First-principles data

DD-PBE0 on HSE06 geometries predicts that an interstitial Y atom in diamond cubic Si in Fd3̄m (charge +2, spin 1/2, about C3v symmetry, nucleus: Si with 4 Si at 2.34 to 2.36 Å, 4.58 Å from the atom with the most spin, mean of 3 alike) (remark: rough, as it's sensitive to the k-mesh; the isotropic part lacks core polarization) has an isotropic ²⁹Si hyperfine coupling a of -11.6 MHz and an axial ²⁹Si hyperfine coupling b (A∥ = a + 2b) of -0.27 MHz. DD-PBE0 on HSE06 geometries predicts that an interstitial F atom paired with an interstitial F atom in 4H-SiC (4H polytype, charge -1, spin 1/2, about Cs symmetry, nucleus: Si with 4 C at 1.85 to 1.89 Å, 4.36 Å from the atom with the most spin, mean of 2 alike) (remark: this charge is never the stable one; the isotropic part lacks core polarization) has an isotropic ²⁹Si hyperfine coupling a of -17.9 MHz and an axial ²⁹Si hyperfine coupling b (A∥ = a + 2b) of -2.21 MHz. DD-PBE0 on HSE06 geometries predicts that an interstitial O atom paired with a Ge dopant on a Si site in beta-Si₃N₄ (charge -1, spin 1/2, about C1 symmetry, nucleus: Si with 1 O at 1.76 Å and 4 N at 1.77 to 1.90 Å, 1.76 Å from the atom with the most spin) (remark: this charge is never the stable one; the isotropic part lacks core polarization) has an isotropic ²⁹Si hyperfine coupling a of 29.1 MHz and an axial ²⁹Si hyperfine coupling b (A∥ = a + 2b) of -0.57 MHz. r²SCAN on HSE06 geometries predicts that an interstitial H atom paired with a C dopant on an O site in α-quartz SiO₂ (charge 0, spin 1/2, about C1 symmetry, nucleus: Si with 3 O at 1.61 to 1.62 Å and 1 C at 1.80 Å, 1.8 Å from the atom with the most spin, mean of 2 alike) (remark: the isotropic part lacks core polarization) has an isotropic ²⁹Si hyperfine coupling a of 52.0 MHz and an axial ²⁹Si hyperfine coupling b (A∥ = a + 2b) of -1.86 MHz. PBEsol on HSE06 geometries gives Sn on Si's site in Si2N2O in Cmc21 (charge -1, spin 1/2, about C1 symmetry, nucleus: Si with 1 O at 1.61 Å and 3 N at 1.66 to 1.75 Å, 3.07 Å from the atom with the most spin) (remark: this charge is never the stable one; the isotropic part lacks core polarization) an isotropic ²⁹Si hyperfine coupling a of 4.07 MHz and an axial ²⁹Si hyperfine coupling b (A∥ = a + 2b) of -1.56 MHz.